Crystal & Symmetry & Case & Functional & Remark & Mean electron effective mass [electron masses] \\
\hline
HfTeSe$_4$ & C2/m, No. 12 & free-standing 2D crystal, 1-layer-thick film & optB88-vdW & doubtful & 0.16 \\
BaCdOS & P6$_3$mc, No. 186 & - & HISS & - & 0.28 \\
RaCaScSbO6 & F-43m & - & r2SCAN-L & - & 0.60 \\
ordered Cd$_{0.8}$Hg$_{0.2}$S$_{0.8}$Te$_{0.2}$ & Imm2, No. 44 & - & PBEsol & doubtful: the gap is so narrow that the bands may be inverted & 0.05 \\
Mg$_2$Cd$_4$S$_4$TeSe & Cm, No. 8 & - & LDA & - & 0.13 \\
Ca2MnBr6 & C2/m & sheet, 1 layer & HSE06 & - & 0.98 \\
ordered CaAgTeI$_{0.25}$Cl$_{0.75}$ & Cm, No. 8 & - & rev-vdW-DF2 & - & 0.26 \\
CoAsO$_4$ & C2/m, No. 12 & free-standing 2D crystal, 1-layer-thick film & r2SCAN+D3(BJ) & - & 0.90 \\
AgBO$_2$ & I$\bar{4}$2d, No. 122 & - & LDA & - & 0.51 \\
ordered Mg$_{0.25}$Zn$_{0.75}$Se$_{0.375}$S$_{0.125}$Te$_{0.5}$ & Fmm2, No. 42 & - & r2SCAN & - & 0.15 \\
Tl2HgSe2 & Pbam & - & rev-vdW-DF2 & - & 0.30 \\
Mg2SeI2 & P-3m1 & - & SCAN+rVV10 & - & 0.38 \\
AgZnAsO$_4$ & I$\bar{4}$, No. 82 & - & PBEsol & - & 0.33 \\
Sc$_5$AgSeS$_7$ & R3m, No. 160 & - & r2SCAN & - & 0.66 \\
ordered Sr$_2$AsCl$_{0.5}$Br$_{0.5}$ & P2/m, No. 10 & - & r2SCAN & doubtful & 0.44 \\
cubic perovskite CsCdCl$_3$ & - & - & LDA & - & 0.22 \\
Ga2Te2S3 & C2/m & - & r2SCAN+D3(BJ) & - & 0.37 \\
NaAg$_2$AsO$_4$ & I$\bar{4}$2m, No. 121 & - & HSE06 & - & 0.37 \\
Ag$_3$Hg$_2$In$_3$Te$_4$Se$_4$ & P2, No. 3 & - & HISS & - & 0.09 \\
Cs2MnBr6 & Fm-3m & - & r2SCAN & - & 0.71 \\
Ca$_3$Sn$_2$PbHg$_3$O$_6$Cl$_6$ & Cm, No. 8 & - & WC & - & 0.67 \\
ordered Ga$_{0.5}$Al$_{0.5}$P & Cm, No. 8 & - & PBEsol & doubtful & 0.34 \\
ScInCrWO$_8$ & P3m1, No. 156 & - & PBEsol & - & 2.06 \\
WSTe & R3m & sheet, 4 layers & r2SCAN+rVV10+SOC & - & 0.59 \\